| crystal | case | functional | remark | result |
|---|---|---|---|---|
| gas-phase protolysis YCp3 + CH3OH → Y(CH3O)Cp2 + CpH | - | PBE0-D3(BJ)//ωB97X-D3(BJ) | the same calculation in ωB97M-V missed its lab check on activation energies; the saddle lies below the separated products | activation enthalpy at 298 K (from separated reactants, singlet path) -4.2 kJ/mol |
| gas-phase abstraction Cu(hfac)(vtms) + OH → Cu(Si(CH2)(CH3)2(CHCH2))(hfac) + H2O | hfac: hexafluoroacetylacetonate, vtms: vinyltrimethylsilane, SiC5H12 | PBE0-D3(BJ)//ωB97X-D3(BJ) | the same calculation in ωB97M-V missed its lab check on activation energies | activation enthalpy at 298 K (from separated reactants, doublet path) -39.0 kJ/mol |
| protonolysis reaction InHF₂(g) + H₂(g) → InH₂F(g) + HF(g) | - | r²SCAN-D4//ωB97X-D3(BJ) | the same calculation in ωB97M-V missed its lab check on activation energies | activation enthalpy at 298 K (from separated reactants, singlet path) 66.8 kJ/mol |
| protonolysis reaction Ga(C₂H₅)₂Cl(g) + HCl(g) → Ga(C₂H₅)Cl₂(g) + C₂H₆(g) | - | CCSD(T)//ωB97X-D3(BJ) | the same calculation in ωB97M-V missed its lab check on activation energies; its basis overbinds saddles with such heavy atoms, so the barrier is probably too low | activation enthalpy at 298 K (from separated reactants, singlet path) 36.8 kJ/mol |
| the gas-phase oxidative addition IrH(PF3)3 + SiH2Cl2 → IrH(SiH2Cl)Cl(PF3)3 | - | r²SCAN-D4//ωB97X-D3(BJ) | the same calculation in ωB97M-V missed its lab check on activation energies | activation enthalpy at 298 K (from separated reactants, singlet path) 11.0 kJ/mol |
| formation of RuH(OH)Cl₂(CO)₂ from RuCl₂(CO)₂ and H₂O by gas-phase oxidative addition | - | PW6B95-D3(BJ)//ωB97X-D3(BJ) | the same calculation in ωB97M-V missed its lab check on activation energies | activation enthalpy at 298 K (from separated reactants, singlet path) 130.7 kJ/mol |
| gas-phase abstraction reaction Al(CH₃CH(CH₃)O)(CH₃)₂ + CF₃ → Al(CH₃CH(CH₂)O)(CH₃)₂ + CHF₃ | - | PW6B95-D3(BJ)//ωB97X-D3(BJ) | the same calculation in ωB97M-V missed its lab check on activation energies | activation enthalpy at 298 K (from separated reactants, doublet path) 21.8 kJ/mol |
| protonolysis reaction GeCl₄(g) + CH₃C(O)OH(g) → GeCl₃OC(CH₃)(O)(g) + HCl(g) | - | PBE0-D3(BJ)//ωB97X-D3(BJ) | the same calculation in ωB97M-V missed its lab check on activation energies | activation enthalpy at 298 K (from separated reactants, singlet path) 53.2 kJ/mol |
| protonolysis reaction SnCl₄(g) + H₂O₂(g) → Sn(OOH)Cl₃(g) + HCl(g) | - | PW6B95-D3(BJ)//ωB97X-D3(BJ) | the same calculation in ωB97M-V missed its lab check on activation energies | activation enthalpy at 298 K (from separated reactants, singlet path) 66.3 kJ/mol |
| protonolysis reaction AlCl₂F(g) + HCl(g) → AlCl₃(g) + HF(g) | - | PBE0-D3(BJ)//ωB97X-D3(BJ) | the same calculation in ωB97M-V missed its lab check on activation energies; the saddle lies below the separated products | activation enthalpy at 298 K (from separated reactants, singlet path) -27.7 kJ/mol |
| gas-phase OA reaction Ir(acac)(cod) + SiH₂Cl₂ ⟶ Ir(SiH₂Cl)Cl(acac)(cod) | acac: acetylacetonate, cod: 1,5-cyclooctadiene | r²SCAN-D4//ωB97X-D3(BJ) | the same calculation in ωB97M-V missed its lab check on activation energies | activation enthalpy at 298 K (from separated reactants, singlet path) 29.2 kJ/mol |
| vapor-phase ligand metathesis of SiH₂ICH₂CH₃ with Zn(C₂H₅)₂ giving SiH₂(CH₂CH₃)₂ and Zn(C₂H₅)I | - | r²SCAN-D4//ωB97X-D3(BJ) | not checked against measurements | activation enthalpy at 298 K (from separated reactants, singlet path) 68.3 kJ/mol |
| ligand-exchange channel of the gas-phase Ta(CH₃)₃Cl₂ + SiH₃N(CH₃)₂ reaction leading to Ta(N(CH₃)₂)(CH₃)₂Cl₂ + SiH₃CH₃ | - | ωB97M-V//ωB97X-D3(BJ) | not checked against measurements | activation enthalpy at 298 K (from separated reactants, singlet path) 79.9 kJ/mol |
| gas-phase protolysis MoO2(acac)2 + HI → MoO2(acac)I + Hacac | Hacac: acetylacetone (enol), acac: acetylacetonate | PW6B95-D3(BJ)//ωB97X-D3(BJ) | the same calculation in ωB97M-V missed its lab check on activation energies | activation enthalpy at 298 K (from separated reactants, singlet path) 46.3 kJ/mol |
| protonolysis reaction Ta(CH₃)(OH)₂Cl₂(g) + H₂O(g) → Ta(OH)₃Cl₂(g) + CH₄(g) | - | PBE0-D3(BJ)//ωB97X-D3(BJ) | the same calculation in ωB97M-V missed its lab check on activation energies | activation enthalpy at 298 K (from separated reactants, singlet path) 12.1 kJ/mol |
| protonolysis reaction SiBr₄(g) + (CH₃)₂NNH₂(g) → SiBr₃NHN(CH₃)₂(g) + HBr(g) | - | ωB97M-V//ωB97X-D3(BJ) | this method missed its lab check on activation energies; part of the path wasn't followed, so the barrier may be higher | activation enthalpy at 298 K (from separated reactants, singlet path) 47.3 kJ/mol |